Within r²SCAN, Ga2GeWN4 [P3m1] is found to have a formation energy of -0.20 eV per atom.

hexagonal Li2 N1 Ni1 [P6/mmm] was studied in r²SCAN, where its formation energy equals -0.38 eV per atom.

monoclinic Al1 F7 Pb1 [P2/c] was studied in r²SCAN, where its formation energy equals -2.81 eV per atom.

Within r²SCAN, trigonal Mg1 Si3 [P-3] is found to have a formation energy of 0.13 eV per atom.

Ba3Fe3CrW3O18 [P3] was studied in r²SCAN+U, where its formation energy equals -2.31 eV per atom.

tetragonal Ge1 Ir2 O7 [P-42₁m] was studied in r²SCAN+rVV10, where its formation energy equals -1.12 eV per atom.

Within r²SCAN, orthorhombic Ba1 Mo1 S3 [Pnma] is found to have a formation energy of -1.37 eV per atom.

trigonal Mo2 Se1 Te3 [P3m1] was studied in r²SCAN+rVV10, where its formation energy equals -0.40 eV per atom.

Within r²SCAN+rVV10, triclinic Au2 O3 Sn2 [P1] is found to have a formation energy of -1.23 eV per atom.

Within r²SCAN+rVV10, monoclinic O6 Re1 U1 [P2₁/c] is found to have a formation energy of -2.37 eV per atom.

tetragonal Ga4 Ge2 La1 Rh1 [P4/mmm] was studied in r²SCAN, where its formation energy equals -0.55 eV per atom.

tetragonal Mg5 S4 Se1 [I4/mmm] was studied in r²SCAN, where its formation energy equals -1.62 eV per atom.

Within r²SCAN, Nb6Sn5 [P63/mmc] is found to have a formation energy of -0.14 eV per atom.

Er2Mn3Co4B6 [R-3m] was studied in r²SCAN, where its formation energy equals -0.33 eV per atom.

orthorhombic Bi1 Cu2 V1 [Pmm2] (no spin) was studied in r²SCAN+rVV10, where its formation energy equals 0.05 eV per atom.

Within r²SCAN, tetragonal O2 Tc1 [P4₂/mnm] is found to have a formation energy of -1.68 eV per atom. As measured, O2 Tc1 (P21/c) has a formation enthalpy of -103.4 kcal/mol, or -1.495 eV/atom (298 K).

monoclinic Nb1 Ni3 Se5 [Cm] was studied in r²SCAN+rVV10, where its formation energy equals -0.55 eV per atom.

Y7Zn2H10 [I4/mmm] was studied in r²SCAN, where its formation energy equals -0.71 eV per atom.

Within r²SCAN, orthorhombic Cu2 Ir1 O5 Sr2 [Cmmm] is found to have a formation energy of -1.59 eV per atom.

Mg3InN3 [P2/m] was studied in r²SCAN, where its formation energy equals -0.61 eV per atom.

orthorhombic Al1 Mn3 Ti2 [Cmcm] was studied in r²SCAN, where its formation energy equals -0.21 eV per atom.

Within r²SCAN, monoclinic Au6 Ti1 [C2/m] is found to have a formation energy of -0.22 eV per atom.

tetragonal Mo1 V2 [I4/mmm] was studied in r²SCAN, where its formation energy equals -0.09 eV per atom.

hexagonal Ga1 Ir4 Mn1 [P-6m2] was studied in r²SCAN, where its formation energy equals -0.18 eV per atom.